Compound & Symmetry & System & Theory & Result \\
\hline
Mg2Pd4CdTl & Pbam & - & r2SCAN & shear modulus 33 GPa; Young's modulus 89 GPa \\
Hg$_{3}$GeO$_{2}$F$_{6}$ & P-3m1 & (10-11) face, atoms: as cut & HSE06, as a correction to r2SCAN+rVV10 & ionisation energy by HSE06 7.79 eV; electron affinity by HSE06 4.28 eV \\